First-principles data

clean Cu(111), surface Cu atom (bonded to 9 Cu, and to N of the adsorbate; 0.1 Å above the adsorbate-free surface's top heavy atom; one of 3 alike) beside intact adsorbed NH, coverage 1.14 per nm² by RPBE ΔSCF on r2SCAN+rVV10 geometries → Cu 2p3/2 core-level binding energy (CLBE, Fermi-level reference, aligned to one measured peak) 932.58 eV, Cu 2p3/2 binding energy shift relative to the substrate peak -0.23 eV